{"formula": "intermetallic InRhPdZn", "sg": "F-43m, cubic", "case": "on the lattice of CdRhPdZn", "xc": "HSE06", "theoretical band gap E_g [eV]": 0.00}
{"formula": "In2AlP2As", "sg": "P3m1", "case": "+0.5% biaxial strain in the (0001) plane", "xc": "HSE06", "theoretical band gap E_g [eV]": 1.79}